DFT results

Task: estimate the LAK ΔSCF on r2SCAN geometries result for an O atom (neighbours Ga at 1.81 Å (which has 4 O), Zn at 1.93 Å (4 O), Ga at 1.95 Å (4 O); 2.59 Å from the defect) at interstitial H (charge -1; as H on metal; nearest metals Ga at 1.6 Å, Zn at 2.0 Å, Zn at 2.4 Å, Ga at 3.1 Å and Zn at 3.1 Å) in amorphous InGaZnO4 (cooled at 3 K/ps) (remark: not checked against measurements; a learned potential made the glass; usually not the lowest form at this charge; without the cell's charged background, about 0.2 eV higher per unit of positive charge).
Answer: ΔBE(O 1s) relative to the O mean in the defect-free film -0.30 eV